{"compound": "amorphous In-Zn-O with In:Zn = 2:1", "system": "O atom (bonded to 3 In; to 2 In and 1 Zn without the defect; 2.02 Å from the defect) at interstitial H (charge +1; as a hydroxyl; nearest metals In at 2.6 Å, Zn at 2.6 Å, In at 2.7 Å, In at 2.7 Å and In at 3.0 Å)", "method": "HSE06 on r2SCAN geometries", "remark": "such values missed their lab check; a learned potential made the glass; includes a lasting rearrangement of the glass", "¹⁷O QCC (C_Q) [MHz]": 3.72}
{"compound": "gaseous Cu(SiH3)(cod)", "system": "cod: 1,5-cyclooctadiene", "method": "ωB97X-D3(BJ)", "dipole moment μ [D]": 8.07}
{"compound": "C2H2* → CHC* + H* on Co/Si-terminated CoSi2(110)", "method": "r2SCAN+rVV10//rev-vdW-DF2", "remark": "the same calculation in rev-vdW-DF2 missed its lab check", "transition-state energy relative to the adsorbed reactant [eV]": 1.92, "ETS relative to the gas-phase reactant [eV]": -1.11}
{"compound": "C-type yttrium oxide", "system": "N–Ca complex (N_O–Ca_Y), charge -1, spin 1/2, on the Y site with 6 O at a mean 2.28 Å, about C1 symmetry, nucleus: Y with 5 O at 2.25 to 2.37 Å and 1 N at 2.30 Å, 2.3 Å from the atom with the most spin", "method": "hybrid DFT (HSE06)", "remark": "the isotropic part lacks core polarization", "A_iso(⁸⁹Y) [MHz]": 7.79, "axial component b of the ⁸⁹Y hyperfine tensor (where A∥ = a + 2b) [MHz]": -0.43}